First-principles data

rhombohedral In5Sn in R32, no. 155; r2SCAN; energy of formation: 0.05 eV per atom
monoclinic Sr2GaSbAs in P21/m, no. 11; r2SCAN+rVV10; computed band gap: 0.00 eV
cubic Ho3YN4 in Pm-3m, no. 221; r2SCAN; electron density of states mass: 0.58 m_e; effective density of conduction states at 300 K: 1.1e+19 per cm³; distance to the next conduction band: 0.00 eV; hole mass: 0.49 m_e; hole density of states mass: 1.2 m_e; effective density of valence states at 300 K: 3.3e+19 per cm³
orthorhombic Y2Ni4Zn5 in Fmmm, no. 69; r2SCAN; width of hyperbolic range: 0.00 eV; mean interband ε2 from 800 to 2500 nm: 37
trigonal TaV8W3 in P3m1, no. 156; r2SCAN; absorption of a small sphere in water (400 to 700 nm): 8.5 μm²/μm³; absorption of a small sphere in water (700 to 1350 nm): 2.9 μm²/μm³
triclinic C28H26N4O6 in P-1, no. 2; r2SCAN+rVV10; hole mass (along a): 1.3 m_e
tetragonal Ca5PdPt4 in P4/mmm, no. 123; r2SCAN; absorption of a small sphere in water (400 to 700 nm): 31 μm²/μm³; absorption of a small sphere in water (700 to 1350 nm): 3.1 μm²/μm³
hexagonal SrFe3Cr9O19 in P63/mmc, no. 194; r2SCAN+U; field gradient Vzz (Sr): -4.68 ×10²¹ V/m²; field gradient's asymmetry (Sr): 0.00; quadrupole coupling size (Sr): 34.5 MHz; highest NQR line (Sr): 5.75 MHz
trigonal Ba2(BO3)I in P-3m1, no. 164; r2SCAN; r2SCAN gap without the coupling: 4.36 eV
C6H8BKN4 in Cmc21; r2SCAN+rVV10; field gradient Vzz (K): -2.11 ×10²¹ V/m²; field gradient's asymmetry (K): 0.34; quadrupole coupling size (K): 3.08 MHz; highest NQR line (K): 1.57 MHz; field gradient Vzz (B): -1.41 ×10²¹ V/m²; field gradient's asymmetry (B): 0.64
C15 PuCo2 in Fd-3m; r2SCAN; site moments (Pu): 5.07 μB; site moments (Co): -1.52 μB
cubic Fe2Zn11 in I-43m, no. 217; r2SCAN; field gradient Vzz (Fe): 2.77 ×10²¹ V/m²; field gradient's asymmetry (Fe): 0.00
Sr2HfIrO6 in Fm-3m; r2SCAN; bulk modulus: 190 GPa
hexagonal Hf4GaC2S in P-6m2, no. 187; r2SCAN; absorption of a small sphere in water (400 to 700 nm): 17 μm²/μm³; absorption of a small sphere in water (700 to 1350 nm): 5.3 μm²/μm³
monoclinic Sr4GeTeBr2 in P2/m, no. 10; r2SCAN+rVV10; electron mass (along b): 0.26 m_e; electron mass (at 4° from [101]): 0.35 m_e; electron mass (along [10−1]): 1.4 m_e
hexagonal KPbAs in P63mc, no. 186; r2SCAN+rVV10; mean Bader charge (K): 0.75 e; mean Bader charge (Pb): 0.19 e; mean Bader charge (As): -0.94 e
YMgAgGa in F-43m; r2SCAN; states at the Fermi level: 0.32 per eV per atom
LuAgOTe in P4/nmm; r2SCAN; nearest neighbours (Lu–O): 2.23 Å; nearest neighbours (Ag–Ag): 2.81 Å; nearest neighbours (Ag–Te): 2.92 Å
monoclinic Rb2MnSc2S6 in C2/m, no. 12; r2SCAN shifted to the HSE06 gap; refractive index at long wavelengths: 2.59; electronic permittivity: 6.71; refractive index at 589 nm: 2.75; birefringence at long wavelengths: 0.364; birefringence at 589 nm: 0.454; onset of direct absorption at 1 per μm: 1.39 eV
triclinic C13H19NO3 in P-1, no. 2; r2SCAN+rVV10; hole mass (at 10° from the normal to the ac plane): 4.0 m_e; hole mass (at 7° from a): 22 m_e
Ni15CuSb4 in P4/mmm; r2SCAN; computed band gap: 0.00 eV
UNTe in P4/nmm; r2SCAN; states at the Fermi level: 0.55 per eV per atom
rhombohedral La2ZnRhO6 in R-3, no. 148; r2SCAN; colour CIELAB (L*): 53; colour CIELAB (a*): -1; colour CIELAB (b*): -1; colour CIELAB (C*): 1
Cs3AcU2S9 in P-3m1; r2SCAN+rVV10; distance to the next valence band: 0.00 eV
tetragonal Sr2Ir4GeSb3 in P-4m2, no. 115; r2SCAN; colour CIELAB (L*): 74; colour CIELAB (a*): 1; colour CIELAB (b*): 6; colour CIELAB (C*): 6
KAgF4 in I4/mcm; r2SCAN; shear modulus: 9.9 GPa; Young's modulus: 26.6 GPa; Poisson ratio: 0.34; density: 3.75 g/cm³; hydrostatic bulk modulus: 27.3 GPa; universal anisotropy index: 0.54 [measured: density = 3.81 g/cm³ (KBrF4 type, powder, X-ray density)]
cubic CaLaMgSn in F-43m, no. 216; r2SCAN; electrons per atom (filled shells, Sn 5p): 3.4; band centre from the Fermi level (filled shells, Sn 5p): -2.20 eV
orthorhombic CaPdBi2 in Cmcm, no. 63; r2SCAN+rVV10; reflectance (450 nm): 49 %; reflectance (550 nm): 48 %; reflectance (633 nm): 54 %; reflectance (650 nm): 56 %
triclinic Sn2Te3 in P-1, no. 2; r2SCAN+rVV10; bulk modulus: 17 GPa
trigonal ordered Hf0.25Ti0.75P in P3m1, no. 156; r2SCAN; plasma frequency: 2.80 eV; rms Fermi velocity: 3.59 ×10⁵ m/s; resistivity times mean free path: 24.2 ×10⁻¹⁶ Ω m²; lowest plasma frequency: 2.06 eV; highest plasma frequency: 3.11 eV; resistivity times mean free path along best axis: 20.8 ×10⁻¹⁶ Ω m²
orthorhombic MgBe2H6 in Ibam, no. 72; r2SCAN; distance to the next valence band: 0.00 eV
cubic MgIrBi in F-43m, no. 216; r2SCAN; states at the Fermi level per eV per atom of its element (Ir 5d): 0.85; states at the Fermi level per eV per atom of its element (Bi 6s): 0.11; states at the Fermi level per eV per atom of its element (Bi 6p): 0.63